DFT results

Calculations on β-Y2NCl3 (space group C2/m) with r2SCAN yield a Vzz at the N nucleus of 1.70 ×10²¹ V/m², an EFG asymmetry (N) of 0.38, a magnitude of the N quadrupole coupling constant of 0.841 MHz and a frequency of the uppermost N NQR line of 0.711 MHz.
Calculations on Br2NpTe2 (space group C2/m) with r²SCAN+rVV10 yield a Vzz at the Br nucleus of -8.82 ×10²¹ V/m², an EFG asymmetry (Br) of 0.93, a magnitude of the Br quadrupole coupling constant of 65.8 MHz and a frequency of the uppermost Br NQR line of 37.4 MHz.
With r2SCAN, we obtain for Mn2Pd9Y (space group P4/mmm) a Vzz at the Y nucleus of -0.68 ×10²¹ V/m², an EFG asymmetry (Y) of 0.00, a Vzz at the Mn nucleus of -0.20 ×10²¹ V/m², an EFG asymmetry (Mn) of 0.00, a magnitude of the Mn quadrupole coupling constant of 1.56 MHz and a frequency of the uppermost Mn NQR line of 0.469 MHz.
With r2SCAN, we obtain for Au2CuGaZn (space group P21/m) a Vzz at the Cu nucleus of 2.91 ×10²¹ V/m², an EFG asymmetry (Cu) of 0.60, a magnitude of the Cu quadrupole coupling constant of 15.5 MHz, a frequency of the uppermost Cu NQR line of 8.20 MHz, a Vzz at the Zn nucleus of -1.61 ×10²¹ V/m² and an EFG asymmetry (Zn) of 0.63.
Calculations on InIr2RhY3Zn2 (space group Amm2) with r2SCAN yield a Vzz at the In nucleus of -3.53 ×10²¹ V/m², an EFG asymmetry (In) of 0.22, a magnitude of the In quadrupole coupling constant of 65.8 MHz and a frequency of the uppermost In NQR line of 10.9 MHz.
With r2SCAN, we obtain for Y2Mo3O12 (yttrium molybdate) (space group C2/c) a Vzz at the Y nucleus of -2.07 ×10²¹ V/m² and an EFG asymmetry (Y) of 0.39.
Calculations on La2Rh2Ga (space group Immm) with r2SCAN yield a Vzz at the La nucleus of 6.20 ×10²¹ V/m², an EFG asymmetry (La) of 0.33, a magnitude of the La quadrupole coupling constant of 30.9 MHz, a frequency of the uppermost La NQR line of 6.55 MHz, a Vzz at the Rh nucleus of 13.8 ×10²¹ V/m² and an EFG asymmetry (Rh) of 0.54.
With r²SCAN+rVV10, we obtain for K3AsS3 (potassium thioarsenite) (space group P213) a Vzz at the As nucleus of -18.6 ×10²¹ V/m², an EFG asymmetry (As) of 0.00, a magnitude of the As quadrupole coupling constant of 140 MHz, a frequency of the uppermost As NQR line of 69.9 MHz, a Vzz at the S nucleus of 17.1 ×10²¹ V/m² and an EFG asymmetry (S) of 0.10.
Calculations on BaCuSn2Se4 (space group Cmcm) with r²SCAN+rVV10 yield a Vzz at the Ba nucleus of 3.88 ×10²¹ V/m², an EFG asymmetry (Ba) of 0.44, a magnitude of the Ba quadrupole coupling constant of 22.2 MHz, a frequency of the uppermost Ba NQR line of 11.4 MHz, a Vzz at the Cu nucleus of -2.37 ×10²¹ V/m² and an EFG asymmetry (Cu) of 0.18.
Calculations on Ba2IrNPd (space group P4/mmm) with r²SCAN+rVV10 yield a Vzz at the Ba nucleus of -18.1 ×10²¹ V/m², an EFG asymmetry (Ba) of 0.48, a magnitude of the Ba quadrupole coupling constant of 103 MHz, a frequency of the uppermost Ba NQR line of 53.5 MHz, a Vzz at the N nucleus of -4.68 ×10²¹ V/m² and an EFG asymmetry (N) of 0.00.
With r2SCAN, we obtain for IrSiV (space group Pnma) a Vzz at the V nucleus of 1.98 ×10²¹ V/m², an EFG asymmetry (V) of 0.77, a magnitude of the V quadrupole coupling constant of 2.49 MHz, a frequency of the uppermost V NQR line of 0.500 MHz, a Vzz at the Si nucleus of 2.58 ×10²¹ V/m² and an EFG asymmetry (Si) of 0.34.
Calculations on Ba3Sb2O8 (space group R-3m) with r2SCAN yield a Vzz at the Sb nucleus of -1.37 ×10²¹ V/m², an EFG asymmetry (Sb) of 0.00, a magnitude of the Sb quadrupole coupling constant of 18.0 MHz and a frequency of the uppermost Sb NQR line of 5.40 MHz.
With r2SCAN, we obtain for Cr2LaO8Rb (space group P4/nnc) a Vzz at the O nucleus of 3.64 ×10²¹ V/m², an EFG asymmetry (O) of 0.21, a magnitude of the O quadrupole coupling constant of 2.25 MHz and a frequency of the uppermost O NQR line of 0.670 MHz.
With r2SCAN, we obtain for CsMg3P3Zn (space group Pmm2) a Vzz at the Cs nucleus of -2.44 ×10²¹ V/m², an EFG asymmetry (Cs) of 0.67, a magnitude of the Cs quadrupole coupling constant of 0.203 MHz, a frequency of the uppermost Cs NQR line of 0.041 MHz, a Vzz at the Zn nucleus of -8.72 ×10²¹ V/m² and an EFG asymmetry (Zn) of 0.20.
Calculations on MnN4ReSr2 (space group Pmmn) with r2SCAN yield a Vzz at the Sr nucleus of 6.69 ×10²¹ V/m², an EFG asymmetry (Sr) of 0.91, a magnitude of the Sr quadrupole coupling constant of 49.3 MHz, a frequency of the uppermost Sr NQR line of 7.64 MHz, a Vzz at the Mn nucleus of -1.21 ×10²¹ V/m² and an EFG asymmetry (Mn) of 0.78.
With r2SCAN, we obtain for AgPd5Zn4 (space group P4/mmm) a Vzz at the Ag nucleus of -1.50 ×10²¹ V/m² and an EFG asymmetry (Ag) of 0.00.